Computed values

PBEsol run on PtSeTe(11-20) surface (P3m1), 9.9 Å thin film finished: mean distance to the nearest neighbour = 2.497 Å, distance between the film's outermost nuclei = 7.515 Å, shortest distance between two atoms = 2.430 Å
DD-RSH-CAM run on CN (Pnnm), Co substituting for C, 1 in 16 finished: calculated widest gap near the Fermi level = 3.096 eV, calculated gap between filled and empty levels = 3.096 eV, net spin moment of the cell = 1 μB, largest spin moment on one atom = 0.711 μB
r2SCAN run on Al4Mo(100) surface (I4/m), 16.4 Å thin film finished: surface energy = 1.95 J/m2
r2SCAN run on Ni2Pt2Ru3IrSi8 (Cm) finished: mean distance from Ir to its 6 nearest neighbours = 2.492 Å, mean distance from Ru to its 6 nearest neighbours = 2.467 Å
MACE-MPA-0+D3(BJ) (machine-learned potential) run on Ga2In6Se7S (P3m1), neutral native indium interstitial (In_i), 48-atom supercell, referenced to the pure elements finished: formation energy = 0.30 eV
MACE-MPA-0 (machine-learned potential) run on Zn5Ag2Ni (I4/mmm), neutral zinc vacancy (V_Zn) (12-fold site), 32-atom supercell, referenced to the pure elements (remark: doubtful: it relaxed to a cell whose proportions differ from the given one's by over 8%) finished: formation energy = 0.32 eV
PBEsol run on SnGe11 (P1), antimony at the germanium position (Sb_Ge) (site 9 of 11), sublattice concentration 1/33 finished: substitution energy = 0.68 eV
TASK run on PdCo2Sc3 (P4/mmm), zinc at the cobalt position (Zn_Co), sublattice concentration 1/8 (remark: doubtful) finished: net spin moment of the cell = 2.325 μB
HISS run on TiHfSi(10-10) surface (P-62m), 18.0 Å thin film (remark: doubtful: it includes the strain energy of another functional's geometry) finished: surface energy = 2.71 J/m2
HISS run on triclinic WCuO4(110) surface, 6.9 Å thin film (remark: not the ground state) finished: largest spin moment on one atom = 0.821 μB
HISS run on Ti7Ni6 (R-3m), (10-11) surface, 12.3 Å film finished: work function = 3.91 eV
WC run on Ga4CuPt(101) surface (P4/mmm), 13.5 Å thin film finished: density of states within about 0.2 eV of the Fermi level = 0.372 states/eV per atom
r2SCAN run on TaTiGe (P31m), neutral titanium vacancy (V_Ti), 27-atom supercell, referenced to the pure elements finished: formation energy = 1.32 eV
r²SCAN+SOC run on La8P3NS3 (R-3m), selenium at the phosphorus position (Se_P), sublattice concentration 1/6 finished: density of states within about 0.4 eV of the Fermi level = 0.603 states/eV per atom
r2SCAN run on Zn6CuRuSr2 (C2/m) finished: mean distance from Sr to its 22 nearest neighbours = 3.676 Å
mBJ run on MgCdZn4Te6 (P3m1) finished: calculated widest gap near the Fermi level = 2.055 eV, calculated gap between filled and empty levels = 2.055 eV